r2SCAN meta-GGA gives a Nb-on-C substitution in 3C-silicon carbide (F-43m, #216) a distance from the Nb atom to its nearest neighbour, C (charge +3) of 2.14 Å, a displacement of the Nb atom from the lattice site (charge +3) of 1.34 Å, a distance from the Nb atom to its nearest neighbour, C (charge +2) of 2.27 Å, a displacement of the Nb atom from the lattice site (charge +2) of 1.11 Å, a distance from the Nb atom to its nearest neighbour, Si (charge +1) of 2.29 Å and a displacement of the Nb atom from the lattice site (charge +1) of 0.95 Å.